Calculated properties

the P-4m2 phase of Si3Ge with boron substituted for 2.08% of its germanium atoms (2.5×10²⁰ dopants per cm³) (ordered alloy, periodic array of neutral dopants, at the undoped r2SCAN lattice) was studied in r2SCAN (remark: the same calculation in HSE06 missed its lab check), where its SOC-induced change in optical effective mass (undoped host, rigid bands, same hole concentration) equals 11 %.